First-principles data

r²SCAN+rVV10 shifted to the HSE06 gap gives C11H11N3O2 [P-1, triclinic] a refractive index for 589 nm light polarised at an angle of 29° to the a-axis of 1.59, an index of refraction at 589 nm along a principal axis tilted 46° from b of 2.32 and a refractive index (589 nm, 37° from c) of 3.56.
r²SCAN+U+rVV10 shifted to the HSE06 gap gives SrCa2MnCl8 [P2/m] a refractive index for 589 nm light polarised at an angle of 12° to the a-axis of 1.71, a refractive index (589 nm, 11° from c) of 1.72 and a refractive index n along [010] at λ = 589 nm of 1.74.